Computed values

Q: What does r2SCAN+rVV10 give for Ta4MoVC6 (110) (space group C2/m) (8.8 Å thick film) (remark: doubtful: it includes the strain energy of another functional's geometry)?
A: The surface energy is 2.73 J/m2.

Q: What does HSE03 give for a neutral Mo vacancy (site 2 of 4) in TaMo15 (space group Pm-3m) (32-atom cell)?
A: The density of states within about 0.4 eV of the Fermi level is 0.505 states/eV per atom.

Q: What does GW (G0W0@HSE06) give for rubidium manganese trichloride (space group P4/mbm) (remark: not the ground state)?
A: The calculated band gap is 4.79 eV.

Task: estimate the WC result for Ni on the Mn site in L21 MnRh2Al (site fraction 1/8).
Answer: density of states within about 0.4 eV of the Fermi level 0.596 states/eV per atom, spin polarisation near the Fermi level 58.29 %, net spin moment of the cell 30.3 μB and largest spin moment on one atom 3.421 μB